Calculated properties

With HSE06, we obtain for BSi$_{2}$As (I-42d) (1.5 GPa) a lattice parameter along the a axis of 5.055 Å, a lattice constant c of 9.986 Å, a density of 3.694 g/cm3, a mean distance to the closest neighbouring atom of 2.104 Å, a distance from arsenic to the closest atom in its first coordination shell of 2.377 Å and a d$_{max}$ from As to its first coordination shell of 2.377 Å.